{"formula": "Y3ONTe2", "sg": "Pnma", "case": "at 600 K", "xc": "r2SCAN meta-GGA", "median speed (heat carriers along the best direction) [km/s]": 1.4, "median lifetime (heat carriers along the best direction) [ps]": 3.4}
{"formula": "Cr5 Rb1 S8", "sg": "C2/m, #12", "case": "absolute temperature 300 K", "xc": "r2SCAN meta-GGA", "median speed (heat carriers along the best direction) [km/s]": 2.2, "median lifetime (heat carriers along the best direction) [ps]": 5.7}